TlCdInBr6, slab model of the (11-20) surface, ~10 Å thick, outermost Br replaced by I by HISS+SOC -> calculated energy band gap 3.57 eV
LaAg3In2 in P63/mmc, (10-10) surface, 4.1 Å film by vdW-DF3-opt1 (remark: doubtful: it includes the strain energy of another functional's geometry) -> γ_surf 1.00 J m⁻²
Hf3ZrC4 in P4/mmm, (110) surface, 6.9 Å film by DFT (r2SCAN) -> nearest-neighbor distance averaged over all atoms 2.270 Å, slab thickness d between the centres of the outermost atoms 4.634 Å, minimum interatomic distance 2.227 Å
(101)-oriented Hf5SnSb2 surface in I4/mcm, 7.5 Å thick film by DFT (r2SCAN) -> nearest-neighbor distance averaged over all atoms 2.888 Å, slab thickness d between the centres of the outermost atoms 5.994 Å, minimum interatomic distance 2.862 Å
BaSrHgSn in F-43m, neutral Ba-on-Hg antisite defect (Ba_Hg), 32 atoms/cell by DFT (PBEsol) (remark: doubtful: the moment doesn't fit the electron count, so bands are partly filled on this k-mesh) -> total spin magnetic moment of the cell 0.565 Bohr magnetons, maximum local spin moment 0.026 Bohr magnetons
Ti5In3 in P63/mcm by DFT (r2SCAN) -> density of states N(E) averaged over approximately EF ± 0.4 eV 1.074 states/eV per atom
CdHg4SSe4 in I-4m2 by HISS -> calculated energy band gap 0.54 eV
InGaZnO4 in R3m, Ta-on-Zn substitution (Ta_Zn), 1 of 4 replaced by DFT (PBEsol) (remark: doubtful) -> substitution energy E_sub 0.45 eV
Ca2Ni3ZnSi4 in P-4m2, neutral vacancy on the Si sublattice (V_Si) (site 1 of 3), 30-atom supercell, elemental reference states by SevenNet-0 (machine-learned potential) -> ΔEf 1.74 eV
LiZn2GaO4 in I-42m, neutral vacancy on the Zn sublattice (V_Zn), 32 atoms/cell by r²SCAN+D3(BJ) -> total spin magnetic moment of the cell 2 Bohr magnetons, maximum local spin moment 0.418 Bohr magnetons
(010)-oriented ZrTi2GeO8 surface in Cmm2, 9.9 Å thick film by DFT (r2SCAN) -> γ_surf 1.04 J m⁻²
CoTeO3 in Pnma, (001) surface, 7.9 Å film by r²SCAN+rVV10 (remark: not the ground state; doubtful: it includes the strain energy of another functional's geometry) -> γ_surf 0.87 J m⁻²